{"formula": "corundum (alumina)", "case": "F_O-Y_Al associate, charge 0, spin 1/2, about C1 symmetry, nucleus: O with 4 Al at 1.85 to 1.96 Å, 3.53 Å from the atom with the most spin", "xc": "r²SCAN on HSE06 geometries", "remark": "this charge is never the stable one", "eQV_zz/h at the ¹⁷O nucleus [MHz]": 1.73, "N↑ − N↓ in the atom's Voronoi cell [electrons]": 0.042}